First-principles data

At the r2SCAN+D3(BJ) level, tantalum sulfide (TaS2) [R-3m] (-2.4% uniaxial strain parallel to [1-100]) shows a DOS within ~0.2 eV of E_F of 0.476 states/eV per atom, a ⟨v_F⟩ of 5.556 10⁵ m/s, a ΔE vs. the undeformed cell of 5.946 meV per atom and a uniaxial tensile stress (negative in compression) of -4.148 GPa.
At the PET-OMAD-S (machine-learned potential) level, Ga5N2As3 [Imm2] shows a lowest zone-center optical phonon frequency (negative if imaginary) of 57.20 cm^-1.
According to r²SCAN, ordered Ag2SnSTe1.5Se0.5 [P1] has a formation energy from the elements of -0.22 eV per atom.
According to AM05, PtNiAl2 [P4/mmm] has a DOS within ~0.2 eV of E_F of 0.376 states/eV per atom and a ⟨v_F⟩ of 7.160 10⁵ m/s.
According to BLYP, Ca2AuMg [P4/mmm] (on the lattice of Ca2AuAg) has a DOS within ~0.2 eV of E_F of 0.814 states/eV per atom and a ⟨v_F⟩ of 4.651 10⁵ m/s.
According to rVV10, TiSeTe [P63mc] has a lowest zone-center optical phonon frequency (negative if imaginary) of 15.20 cm^-1.
According to BEEF-vdW, cesium copper telluride (CsCuTe) [P63/mmc] (remark: without LO-TO splitting) has a highest optical phonon frequency at Γ of 139 cm^-1.
According to HSE06, 4H hexagonal Ag (uniaxial ε_[11-20] = +2.4%, ε_⊥ = 0) has a lowest zone-center optical phonon frequency (negative if imaginary) of 42.13 cm^-1.
At the HSE06 level, GaAsSiO [P4/nmm] (in the CrAsSiO lattice) shows a calculated band gap of 0.00 eV.
At the optB88-vdW level, Ta2Al3 [P4/m] shows a formation energy from the elements of -0.24 eV per atom. Experimentally, Ta2Al3 (phase not stated) has a formation enthalpy of -94.6 kJ/mol (298 K, Knudsen effusion mass spectrometry).
According to r²SCAN, PdPbCl6 [R-3m] has a mean atomic volume of 28.7 A^3/atom.
According to MACE-MPA-0 (machine-learned potential), nickel indium antimonide (Ni2In2Sb) [P-3m1] has a C44 of 33.27 GPa, a Poisson's ratio (Voigt–Reuss–Hill average) of 0.340, a v_L (polycrystal) of 3.876 km/s, a polycrystalline shear wave velocity of 1.911 km/s and a Debye temperature from elastic constants of 241.2 K.
According to HSE06, zinc lanthanum sulfide (Zn2LaS3) [P-3m1] has a B_0 of 80 GPa.
According to PET-OMat-S (machine-learned potential), TaNb5N6 [P-6] has a B_0 of 295 GPa.
According to r²SCAN, AgSnGaF6 [P312] (at 5 GPa) has a lowest zone-center optical phonon frequency (negative if imaginary) of -94.95 cm^-1, a mean electronic dielectric constant ε_∞ of 3.062, an orientationally averaged refractive index in the long-wavelength limit of 1.750 and a signed birefringence (n_ε − n_ω) of -0.018.
At the PBEsol level, intermetallic NbZn2Ga [P4/mmm] (-0.75% uniaxial strain parallel to [100]) shows a lowest zone-center optical phonon frequency (negative if imaginary) of 149.2 cm^-1.
At the HSE06 level, intermetallic InPd2Cu [Fm-3m] shows a calculated band gap of 0.00 eV.
According to PET-MAD-S 1.6 (machine-learned potential), Li3Ag2AuAt6 [P31m] has an arithmetic mean of the Voigt and Reuss shear moduli of 2.22 GPa, an E_VRH of 6.40 GPa, a maximum zone-centre phonon frequency ω_max of the modelled cell of 264.9 cm^-1, an E_mix (ref. LiAgAt2 and LiAuAt2, both P3m1) of -0.931 meV per atom, a Poisson's ratio (Voigt–Reuss–Hill average) of 0.444 and a v_L (polycrystal) of 1.882 km/s.
According to PBEsol, intermetallic Ta3Mo2 [R-3m] has an electrical resistivity at 300 K of 9.4 μΩ·cm.
At the r²SCAN level, intermetallic RuRh7 [Fm-3m] (in the RuPt7 lattice) shows an electrical resistivity at 300 K of 12.8 μΩ·cm.
According to r²SCAN, intermetallic Li2SrPbBi2 [P-3m1] has a formation energy from the elements of -0.67 eV per atom.
According to r²SCAN, Co3Ni [Pm-3m] (at 4.5 GPa) has a mean atomic volume of 10.5 A^3/atom.
At the PBEsol level, yttrium lithium oxide (YLiO2) [R-3m] shows a formation energy from the elements of -2.92 eV per atom.
At the LDA level, magnesium zinc cadmium selenide (MgZn5CdSe7) [Cm] shows an average electron effective mass of 0.10 m_e.